pre-reaction complex of the gas-phase ligand exchange MoOF4 + Zn(C2H5)2 → MoO(C2H5)F3 + Zn(C2H5)F, spin-zero state by ωB97X-D3(BJ) -> Zn-F distance (bond that the reaction forms) 2.55 Å, Zn-F Mayer bond order (bond that the reaction forms) 0.04